1. trigonal Li3NdBi2 (space group P-3m1, trigonal): r²SCAN PDOS(E_F) of neodymium 5d orbitals per eV per atom of Nd 0.10, PDOS(E_F) of bismuth 6s orbitals per eV per atom of Bi 0.00, PDOS(E_F) of bismuth 6p orbitals per eV per atom of Bi 0.019